When the C(i) defect in O60Sn20Zn20 glass (site average, EF − EV = 0, C reference: graphite) is calculated with r2SCAN (remark: the same calculation in HSE06 failed its lab check; a learned potential made the glass; only 2 of 6 sites gave a value), the formation energy (charge +3) is -1.67 eV and the formation energy (charge +1) is 0.76 eV.

We ran r2SCAN with HSE06's shift on GeO2/SiO2-doped TiO2 glass (10 mol% GeO2 and 5 mol% SiO2) (remark: a learned potential made the glass) and found that its computed Tauc gap is 4.161 eV and its refractive index at 633 nm is 2.271.

We ran r2SCAN with HSE06's shift on SiO2-P2O5-Al2O3 glass (molar ratio 85.7:8:6.3) (remark: a learned potential made the glass) and found that its computed Tauc gap is 7.580 eV and its refractive index at 633 nm is 1.474.

We ran r2SCAN+rVV10 on Al2O3-SiO2-Ta2O5 glass (molar ratio 48.4:41.3:10.3) (remark: a learned potential made the glass) and found that its mean Born charge (Al) is 2.88 e, its mean Born charge (O) is -1.84 e, its mean Born charge (Si) is 3.29 e and its mean Born charge (Ta) is 4.87 e.

We ran r2SCAN+rVV10 on Sb35Se27Te25Ge13 glass (remark: a learned potential made the glass; this method failed its lab check; its conductivities tend to be low) and found that its Allen-Feldman thermal conductivity (100 K) is 0.146 W/(m K), its Allen-Feldman thermal conductivity (150 K) is 0.153 W/(m K), its Allen-Feldman thermal conductivity (200 K) is 0.156 W/(m K), its Allen-Feldman thermal conductivity (250 K) is 0.157 W/(m K), its Allen-Feldman thermal conductivity (400 K) is 0.158 W/(m K) and its Allen-Feldman thermal conductivity (500 K) is 0.159 W/(m K).

When glassy Ni52Hf35Al13 is calculated with r2SCAN (remark: a learned potential made the glass; some cells are partly ordered), the harmonic heat capacity (500 K) is 0.253 J/(g K) and the harmonic heat capacity (600 K) is 0.255 J/(g K).

We ran r2SCAN with HSE06's shift on Se65As18In9Ge8 glass (remark: a learned potential made the glass) and found that its refractive index at 1550 nm is 2.744.

We ran r2SCAN+rVV10 on HfO2-Y2O3-La2O3 glass (molar ratio 86.4:10.2:3.4) (remark: a learned potential made the glass; this method failed its lab check; its conductivities tend to be low) and found that its Allen-Feldman thermal conductivity (100 K) is 0.426 W/(m K), its Allen-Feldman thermal conductivity (150 K) is 0.587 W/(m K), its Allen-Feldman thermal conductivity (200 K) is 0.707 W/(m K), its Allen-Feldman thermal conductivity (250 K) is 0.794 W/(m K), its Allen-Feldman thermal conductivity (400 K) is 0.931 W/(m K) and its Allen-Feldman thermal conductivity (500 K) is 0.972 W/(m K).

When Te53Sb33Ge14 glass is calculated with r2SCAN+rVV10 (remark: a learned potential made the glass; this method failed its lab check; its conductivities tend to be low), the Allen-Feldman thermal conductivity (600 K) is 0.163 W/(m K).

When amorphous Sn51Zn35In14 oxide is calculated with r2SCAN+rVV10 (remark: a learned potential made the glass), the electronic dielectric constant is 4.29 and the static dielectric constant is 14.4.

When amorphous Fe34Co28P24Si14 is calculated with r2SCAN (remark: a learned potential made the glass), the density is 6.82 g/cm³.

We ran r2SCAN+rVV10 on Y2O3-ZrO2-HfO2 glass (molar ratio 32.5:39.7:27.8) (remark: a learned potential made the glass) and found that its harmonic heat capacity (100 K) is 0.164 J/(g K), its harmonic heat capacity (150 K) is 0.250 J/(g K), its harmonic heat capacity (200 K) is 0.315 J/(g K), its harmonic heat capacity (250 K) is 0.361 J/(g K), its harmonic heat capacity (300 K) is 0.394 J/(g K) and its harmonic heat capacity (400 K) is 0.434 J/(g K).

We ran r2SCAN+rVV10 on In2O3-Al2O3-SnO2 glass (molar ratio 73.4:10.1:16.5) (remark: a learned potential made the glass) and found that its harmonic heat capacity (500 K) is 0.440 J/(g K) and its harmonic heat capacity (600 K) is 0.453 J/(g K).

We ran r2SCAN+rVV10 on Ta2O5-SiO2 glass (molar ratio 57.5:42.5) (remark: a learned potential made the glass) and found that its harmonic heat capacity (100 K) is 0.141 J/(g K), its harmonic heat capacity (150 K) is 0.207 J/(g K), its harmonic heat capacity (200 K) is 0.258 J/(g K), its harmonic heat capacity (250 K) is 0.299 J/(g K), its harmonic heat capacity (300 K) is 0.330 J/(g K) and its harmonic heat capacity (400 K) is 0.375 J/(g K).

We ran r2SCAN+rVV10 on La2O3-SiO2 glass (molar ratio 41.8:58.2) (remark: a learned potential made the glass) and found that its Cahill-Pohl minimum thermal conductivity at 300 K is 0.79 W/(m K), its Cahill-Pohl minimum thermal conductivity at high temperature is 0.86 W/(m K), its longitudinal speed of sound is 4.67 km/s and its transverse speed of sound is 2.30 km/s.

When amorphous B40N29C26H5 at 2.965 g/cm³ is calculated with r2SCAN+rVV10 (remark: a learned potential made the glass; the glass is under strong stress), the mean Born charge (B) is 1.85 e, the mean Born charge (C) is -0.50 e, the mean Born charge (H) is 0.17 e and the mean Born charge (N) is -2.14 e.